According to RPBE//rev-vdW-DF2, Al(CH$_3$)$_3$* → Al(CH$_3$)$_2$* + CH$_3$* on PF$_3$-precovered (3.0 nm⁻²) Al/Rh-terminated RhAl(110) (supercell area of 1.01 nm²) (remark: a bond is so stretched that an adsorbate may be little more than its pieces; an adsorbed state may be short-lived; the reactant is unbound in this method, so this means little) has a reaction barrier measured from the adsorbed reactant of 0.07 eV.

At the r2SCAN + T-matrix level, the Na$_{\mathrm{i}}$ defect in gallium(III) nitride (GaN) (net charge +1 e) (remark: not checked against measurements; the defect's scattering is probably a little low; a charged defect's resonance can depend on the cell's size) shows a lowest frequency of resonant phonon scattering, identified from phase shifts, sharp or broad of 7.8 THz.

According to GGA-PBEsol, diffusion of the interstitial B along the Σ9 (221)[1-10] symmetric tilt grain boundary in CsCl-type NiAl (remark: not checked against measurements; some host atoms leave their sites in the lowest form) has a defect segregation energy, E$_{seg}$, from the NiAl bulk to the boundary (negative for attraction) of -1.93 eV.

According to HISS, a regular Hf-O bond near the interface of an orthorhombic Hf$_{0.5}$Zr$_{0.5}$O$_2$(100) film on amorphous Al$_2$O$_3$ (0.0 Å into the amorphous Al2O3 from interface 1, total charge 0, reaction: among the atoms of Hf-O + H2, a step that breaks Hf-O and H-H and forms Zr-H, Al-H and O-H) (remark: one path at one site in one model; a more direct path may be much lower; more than one step, with one saddle converged; not checked against measurements) has an E$_a$ (forward) of 1.96 eV and an activation energy of the reverse reaction of 1.40 eV.

According to r2SCAN+rVV10, the band of the bend of OH bonded to Si (mixed with the C-C stretch of CH3 bonded to C; rock of CH3 bonded to C; 2 modes per cell) at the reacting site after the step O-SiMe3* + AlMe2(OiPr) → O-AlMe(OiPr)* + SiMe4 (earlier: SiMe3(NMe2) binds at O-H and loses NMe2 as HNMe2) on α-cristobalite SiO2(101) with 4.9 single silanols per nm² (1.6 nm² cell) (remark: the product may have lower forms) has a contribution of the assigned motion to the band of 43 %.

At the r²SCAN level, a Zn atom (bonded to 4 O; 2.83 Å from the defect) at an O vacancy holding two H (charge +2; as one H on metal and a hydroxyl; the missing O was bonded to 2 In and 2 Zn; nearest metals In at 2.1 Å, In at 2.2 Å, Zn at 2.6 Å, Zn at 3.1 Å and Zn at 3.2 Å) in amorphous In-Ga-Zn oxide (In:Ga:Zn = 2:1:3) (remark: not checked against measurements; a learned potential made the glass; without the cell's charged background, about 0.2 eV higher per unit of positive charge; with the core hole its sign may differ) shows a Zn 1s BE shift (initial state only) vs. mean Zn BE of the defect-free film of 0.38 eV and a Zn 1s binding energy shift in the initial-state approximation, relative to the same atom without the defect of 0.16 eV.

At the LAK on r2SCAN geometries level, an O atom (of a hydroxyl; neighbours In at 2.21 Å (which has 5 O), In at 2.24 Å (6 O), In at 2.25 Å (6 O); H at 0.970 Å; 0.97 Å from the defect) at an O vacancy holding two H (charge +2; as one H on metal and a hydroxyl; the missing O was bonded to 3 In and 1 Ga; nearest metals In at 2.1 Å, Ga at 2.2 Å, In at 2.2 Å, In at 2.5 Å and In at 3.4 Å) in amorphous oxide of In and Ga in the atomic ratio 3:1 (remark: such values missed their lab check; a learned potential made the glass) shows a NQCC C_Q for ¹⁷O of -6.61 MHz and an asymmetry η$_Q$ of the quadrupole coupling tensor of 0.36.

According to r2SCAN+rVV10, the reaction O-H* + O-Ga(OH)2* → (O)2Ga(OH)* + H2O (condensation; following O-H* + GaMe3 → O-GaMe2* + CH4 and then O-GaMe2* + H2O → O-GaMe(OH)* + CH4 and then O-GaMe(OH)* + H2O → O-Ga(OH)2* + CH4; the grafted Ga is bonded to one O and one OH of the surface) on hydroxylated m-HfO$_2$(-111) (2.3 terminal OH nm⁻², 2.3 bridging OH nm⁻²) (1.31 nm² supercell) has a transition-state interatomic distance of the H–O bond made in the reaction of 1.16 Å, a d(O–H) at the TS (bond cleaved) of 1.35 Å, a d(Ga–O) at the TS (bond cleaved) of 1.95 Å and a lower bound on ν‡ (imaginary mode, absolute value) of 943 cm^-1.